Sn substitution at W paired with a neighbouring H adatom, free-standing 2D 2H-WSe2 by r2SCAN+rVV10 (remark: the same atoms are lower as another defect; such values missed their lab check) → transition level above valence band (+1/0) 0.13 eV, transition level below conduction band (+1/0) 1.57 eV, transition level relative to the vacuum level (+1/0) -5.22 eV, transition level above valence band (0/-1) 0.91 eV, transition level below conduction band (0/-1) 0.79 eV, transition level relative to the vacuum level (0/-1) -4.43 eV
bixbyite indium sesquioxide (Ia-3), substitutional Hf on the In site next to an O-site vacancy (Hf(In)–V(O)), on the In site with 6 O neighbours at a mean 2.19 Å, net spin 0 μB at charge +3 and 1 μB at charge +2 by HISS (remark: the pair isn't bound at some charges; this method missed its lab check) → transition level above valence band (+3/+2) 2.99 eV, transition level below conduction band (+3/+2) 0.55 eV
Ge4SeS3 (P-1), interstitial C, an ordered alloy by DD-RSH-CAM (remark: a lower state may be missing; this method missed its lab check) → transition level above valence band (0/-2) 0.63 eV, transition level below conduction band (0/-2) 0.94 eV
tetragonal barium titanium oxide (P4mm), substitutional Cd on the Ti site (Cd(Ti)) by r2SCAN with HSE06 band edges (remark: the perfect host is probably unstable at 0 K; the host's gap is unsure; the carriers probably lie mostly on the host's atoms) → transition level above valence band (0/-2) 0.42 eV, transition level below conduction band (0/-2) 2.88 eV
zinc blende ZnS, H interstitial defect (H(i)), net spin 0 μB at charge +1 and 1 μB at charge 0 by r²SCAN (remark: one charge is never the lowest (negative U); this method missed its lab check) → transition level above valence band (+1/0) 2.16 eV, transition level below conduction band (+1/0) 0.55 eV
zircon-type ZrSiO4, substitutional Pb on the Si site (Pb(Si)) by G0W0@r2SCAN + r2SCAN relaxation energies (remark: spin-orbit coupling matters here, and is left out; a charge may not be stable; the host's gap may be too narrow; not converged with the cell's size; not checked against measurements) → transition level above valence band (0/-1) 4.25 eV, transition level above valence band (-1/-2) 4.21 eV
free-standing 1T-PtS2 ML with CH in place of one S atom by rev-vdW-DF2 (remark: such values missed their lab check) → transition level above valence band (+1/0) -0.10 eV, transition level below conduction band (+1/0) 1.86 eV, transition level relative to the vacuum level (+1/0) -6.66 eV, transition level above valence band (0/-1) 0.81 eV, transition level below conduction band (0/-1) 0.95 eV, transition level relative to the vacuum level (0/-1) -5.75 eV
Bi_B–V_N complex in free-standing monolayer h-BN by r2SCAN+rVV10 + SOC (remark: such values missed their lab check) → transition level above valence band (+1/0) 1.19 eV, transition level relative to the vacuum level (+1/0) -4.85 eV, transition level above valence band (0/-1) 3.29 eV, transition level relative to the vacuum level (0/-1) -2.75 eV
interstitial Rh in amorphous Si2N2O, mean over cells' lowest sites by HSE06 on r2SCAN geometries (remark: not checked against measurements; a learned potential made the glass; the guest binds to a flaw of the glass in some cells) → transition level above valence band (+2/+1) 0.71 eV, transition level above valence band (+1/0) 1.42 eV, transition level above valence band (0/-1) 2.39 eV
Aurivillius-phase SBT (Cmc21), substitutional Cr on the Bi site (Cr(Bi)) by r2SCAN with HSE06 band edges (remark: less sure for a partly filled d or f shell; the host's gap is unsure; this method missed its lab check) → transition level above valence band (+3/0) 1.88 eV, transition level below conduction band (+3/0) 1.89 eV, transition level above valence band (0/-1) 3.13 eV, transition level below conduction band (0/-1) 0.64 eV
monoclinic Al3 N4 Y1 (Cm), substitutional Pd on the Al site (Pd(Al)), an ordered alloy, on the 2a site with 4 N neighbours at a mean 1.95 Å by HSE (remark: less sure for a partly filled d or f shell; the host's gap may be too narrow) → transition level above valence band (+3/+2) 0.58 eV, transition level below conduction band (+3/+2) 3.15 eV, transition level above valence band (+2/0) 0.92 eV, transition level below conduction band (+2/0) 2.81 eV, transition level above valence band (0/-1) 1.71 eV, transition level below conduction band (0/-1) 2.02 eV
indium(III) phosphide, substitutional Rh on the In site (Rh(In)), in its lowest form at each charge by DD-r2SCAN (remark: the spin is unsure) → transition level above valence band (+1/0) 0.53 eV, pressure coefficient of the transition level's height above the valence band (+1/0) -3 meV/GPa, pressure coefficient of the transition level's depth below the conduction band (+1/0) 91 meV/GPa
aluminium nitride, substitutional Ir on the Al site (Ir(Al)), net spin 1 μB at charge -3 and 0 μB at charge -4 by HSE (remark: an unsure charge correction) → transition level above valence band (-3/-4) 5.55 eV, transition level below conduction band (-3/-4) 0.05 eV
monoclinic hafnium dioxide, substitutional Si on the Hf site next to substitutional Sn on the Hf site (Si(Hf)–Sn(Hf)), in its lowest form at each charge by r²SCAN (remark: its two charges lie on unlike sites or axes; not checked against measurements) → transition level above valence band (0/-2) 3.50 eV, pressure coefficient of the transition level's height above the valence band (0/-2) 39 meV/GPa, pressure coefficient of the transition level's depth below the conduction band (0/-2) -34 meV/GPa
alpha-Al2O3 (R-3c), Ga on Al's site next to interstitial H, net spin 0 μB at charge +1 and 1 μB at charge 0, in a metastable form at charge +1 by HISS (remark: one charge is never the lowest (negative U); this method missed its lab check) → transition level above valence band (+1/0) 6.72 eV, transition level below conduction band (+1/0) 2.73 eV
anatase TiO2 (I41/amd), Ge on Ti's site, net spin 1 μB at charge +1 and 0 μB at charge 0 by r²SCAN (remark: one charge would lose its carrier to a band; the host itself traps this carrier about as well; this method missed its lab check) → transition level above valence band (+1/0) -0.02 eV, transition level below conduction band (+1/0) 2.54 eV
alpha-aluminium trifluoride (R3̄c), Bi-on-Al substitution by HSE (remark: spin-orbit coupling matters here, and is left out; the carriers may be the host's own; a charge may not be stable; the host's gap may be too narrow) → transition level above valence band (+2/+1) 1.71 eV, transition level below conduction band (+2/+1) 8.84 eV
tetragonal Al1 In1 P2 (P-4m2), substitutional I on the P site (I(P)) by DD-RSH-CAM → transition level above valence band (+2/0) 1.87 eV, transition level below conduction band (+2/0) 0.51 eV
hafnon (hafnium orthosilicate), Ni interstitial defect (Ni(i)) by HSE (remark: a lower state may be missing; less sure for a partly filled d or f shell; a charge may not be stable; the host's gap may be too narrow; this method missed its lab check) → transition level above valence band (+3/+2) 0.27 eV, transition level below conduction band (+3/+2) 6.98 eV
baddeleyite (zirconium oxide), substitutional Tc on the Zr site (Tc(Zr)), net spin 1 μB at charge -4 and 0 μB at charge -5 by HISS (remark: one charge is never the lowest (negative U); this method missed its lab check) → transition level above valence band (-4/-5) 5.69 eV, transition level below conduction band (-4/-5) 0.45 eV
rhombohedral yttrium oxide fluoride (R-3m), Cr interstitial defect (Cr(i)) by r2SCAN with HSE06 band edges (remark: a lower state may be missing; less sure for a partly filled d or f shell; a charge may not be stable; an unsure finite-size correction; the carriers may be the host's own; the host's gap may be too narrow) → transition level above valence band (+5/+4) 0.08 eV, transition level below conduction band (+5/+4) 6.56 eV
zinc-blende InSb (F-43m), I on Sb's site by r2SCAN+rVV10 with HSE06 band edges + a hydrogenic model with r2SCAN's band mass (remark: an unsure finite-size correction; spin-orbit coupling matters here, and is left out; this method missed its lab check) → transition level above valence band (+2/+1) 0.35 eV, transition level below conduction band (+2/+1) 0.01 eV, transition level above valence band (+1/0) 0.36 eV, transition level below conduction band (+1/0) 0.00 eV
an adatom of S on free-standing monolayer 1T-PtSe2 by HSE (remark: the carrier is lower when delocalised; such values missed their lab check) → transition level above valence band (0/-1) 2.38 eV, transition level below conduction band (0/-1) -0.40 eV, transition level relative to the vacuum level (0/-1) -3.76 eV
tetragonal rutile stannic oxide, substitutional Cu on the Sn site (Cu(Sn)), net spin 2 μB at charge -1 and 1 μB at charge -2 by DD-r2SCAN → transition level above valence band (-1/-2) 2.91 eV, transition level below conduction band (-1/-2) 1.08 eV
beta-trisilicon tetranitride, Si-on-N antisite next to a Si-on-N antisite (Si(N)–Si(N)), in its lowest form at each charge by HSE (remark: the pair may not be bound; not checked against measurements) → transition level above valence band (+2/0) 1.20 eV, pressure coefficient of the transition level's height above the valence band (+2/0) -1 meV/GPa, pressure coefficient of the transition level's depth below the conduction band (+2/0) 15 meV/GPa
gallium(III) phosphide, H interstitial defect (H(i)), net spin 1 μB at charge 0 and 0 μB at charge -1, in a metastable form at charge 0 by r²SCAN (remark: one charge is never the lowest (negative U); this method missed its lab check) → transition level above valence band (0/-1) 0.48 eV, transition level below conduction band (0/-1) 1.37 eV
cadmium(II) telluride, substitutional Ta on the Cd site (Ta(Cd)), net spin 0 μB at charge +3 and 1 μB at charge +2 by HISS (remark: this method missed its lab check) → transition level above valence band (+3/+2) 0.17 eV, transition level below conduction band (+3/+2) 1.68 eV
4H-carborundum, substitutional Mg on the Si site next to substitutional vanadium on the Si site, in its lowest form at each charge by r²SCAN (remark: its two charges lie on unlike sites or axes; not checked against measurements) → transition level above valence band (-1/-2) 1.88 eV, pressure coefficient of the transition level's height above the valence band (-1/-2) 13 meV/GPa, pressure coefficient of the transition level's depth below the conduction band (-1/-2) -11 meV/GPa
Ga7AlAs8 (F-43m), interstitial Fe, an ordered alloy by r2SCAN with HSE06 band edges (remark: a lower state may be missing; spin-orbit coupling matters here, and is left out; less sure for a partly filled d or f shell; a charge may not be stable) → transition level above valence band (+2/+1) 0.12 eV, transition level below conduction band (+2/+1) 1.37 eV
sellaite (magnesium difluoride), substitutional Ir on the Mg site (Ir(Mg)) by r2SCAN with HSE06 band edges (remark: spin-orbit coupling matters here, and is left out; less sure for a partly filled d or f shell; a charge may not be stable; an unsure finite-size correction; the host's gap may be too narrow) → transition level above valence band (-2/-3) 9.34 eV, transition level below conduction band (-2/-3) 0.12 eV
α-quartz germanium oxide (P3121), substitutional N on the O site (N(O)), net spin 2 μB at charge +1 and 1 μB at charge 0 by DD-r2SCAN (remark: the same atoms are lower as another defect) → transition level above valence band (+1/0) 2.71 eV, transition level below conduction band (+1/0) 5.11 eV
Ga3AlP4 (P-43m), Pd on Al's site, an ordered alloy by r2SCAN with HSE06 band edges (remark: less sure for a partly filled d or f shell; a charge may not be stable) → transition level above valence band (+2/+1) 0.02 eV, transition level below conduction band (+2/+1) 2.27 eV, transition level above valence band (-2/-3) 2.11 eV, transition level below conduction band (-2/-3) 0.18 eV